Compound; Symmetry; Method; Remark; Formation energy [eV/atom]
Ga2BNP2; Cm; MACE-MPA-0 (machine-learned potential); -; -0.24
Mn2GeS4; I-42m; PET-OMat-S (machine-learned potential); doubtful: it relaxed to a cell whose proportions differ from the given one's by over 8%; -0.49
CaLa2Ru; R-3m; optB88-vdW; doubtful: it includes the strain energy of another functional's geometry; -0.16
Y2NiSi; Amm2; hybrid DFT (HSE06); -; -0.70
Ba3STe2; P-3m1; optB88-vdW; -; -2.17
VPdGeSi; Pmn21; DFT (r2SCAN); -; -0.23
Ti4Ru3Cu; Pmmm; hybrid DFT (HSE06); doubtful: it includes the strain energy of another functional's geometry; -0.73
Na2AgAuTe2; P-6m2; WC; -; -0.50
Ta2CoIr3; R-3m; MS-PBEl; -; -0.31
Pt2Pd2Te6SeS; Cm; r²SCAN+D3(BJ); -; -0.37
Sc2NiAl; P4/mmm; MACE-MPA-0 (machine-learned potential); -; -0.48
TiCrSe2; P-31m; DFT (LDA); doubtful: it includes the strain energy of another functional's geometry; -0.63
W2CrSe4Te2; P3m1; r²SCAN+rVV10; "not the ground state; doubtful"; -0.39
HfRuSn; F-43m; PET-OMat-S (machine-learned potential); -; -0.33
PbNb2O6; C2/m; DFT (r2SCAN); -; -2.64
Hg2MnZnS2Se2; Cm; hybrid DFT (HSE06); not the ground state; -0.64
TaRhCu2; I-4m2; DFT (r2SCAN); -; -0.20
ZrAuIn; F-43m; MACE-MPA-0 (machine-learned potential); -; -0.40
NbAlC; P4/nmm; TM; -; -0.30
Sr2ZnAs2; P3m1; DFT (r2SCAN); -; -1.02
LiZnSeCl; R3m; DFT (LDA); doubtful: it includes the strain energy of another functional's geometry; -1.24
Ba2AuIn3; Cm; PET-MAD-S 1.6 (machine-learned potential); -; -0.68
Ag2ZnSnSTe3; Cm; DFT (r2SCAN); -; -0.30
PbGeAs2; I-42d; optB86b-vdW; doubtful: it includes the strain energy of another functional's geometry; 0.12